## Cu3AgIn4Te8 (R3m)
r²SCAN results
density: 5.923 g/cm³
mean distance to the nearest neighbour: 2.666 Å
lattice constant a: 8.900 Å
lattice constant c: 21.81 Å
mean distance from Cu to its 4 nearest neighbours: 2.607 Å
mean distance from Ag to its 4 nearest neighbours: 2.774 Å

## BaBr2F8 (I-4), substitutional Cl on the F site (Cl_F) (site 2 of 4), site fraction 1/32
r²SCAN results
substitution energy: 1.88 eV